Computed values

| Compound | Space group | Method | D(E) averaged from about 0.2 eV below to about 0.2 eV above E_F [states/eV per atom] | Electron spin polarization in an energy window around E_F [%] | max. atomic spin moment m_s [Bohr magnetons] |
|---|---|---|---|---|---|
| Fe2NiSn | F-43m | HSE06 | 0.206 | 14.64 | 3.277 |